| Crystal | Space group | Theory | Result |
|---|---|---|---|
| tetragonal Cs$_{3}$VBr$_{7}$ | P4/mbm | r²SCAN+U+rVV10 shifted to the HSE06 gap | theoretical optical absorption onset relative to E$_{g}$ 0.32 eV; absorption threshold for vertical transitions at α = 10 μm⁻¹ 2.04 eV; 589 nm absorption coefficient due to k-conserving transitions 13 per μm; ideal solar cell efficiency for a 0.5 μm thick absorber with direct absorption only 24.5 % |
| rhombohedral KCd$_{4}$SbP$_{2}$ | R$\bar{3}$m | r²SCAN+rVV10 | hole eff. mass (ab plane) 0.30 mₑ; hole effective mass along c 10 mₑ |
| Yb2Pd2Cd | P4/mbm | r²SCAN | Drude plasma frequency 3.38 eV; √⟨v_F²⟩ 3.25 ×10⁵ m/s; ρλ 15.5 ×10⁻¹⁶ Ω m²; smallest principal plasma frequency 3.37 eV; highest plasma frequency ω$_{p}$ in any direction 3.39 eV; resistivity × MFP along the best axis 14.5 ×10⁻¹⁶ Ω m² |
| LaEuPt2 | Amm2 | r²SCAN | ΔH$_{f}$ -1.17 eV per atom |